Computed values

formula & symmetry & case & method & remark & highest zone-center phonon frequency [cm⁻¹] \\
\hline
rhombohedral Pb$_3$Sn$_2$S$_2$Se$_3$ & R3m & -0.5% biaxial strain in the (11-20) plane & GGA-PBEsol & without LO-TO splitting & 221 \\
tetragonal Y$_2$ZrAs$_3$ & I4/mmm & - & HISS & without LO-TO splitting & 233 \\
Ge3PbC4 & Pm & - & r²SCAN & without LO-TO splitting & 1093 \\
monoclinic Ir$_2$SbAsSe$_2$ & P2$_1$ & -2.25% uniaxial strain along [001], other dimensions held & r²SCAN & without LO-TO splitting & 272 \\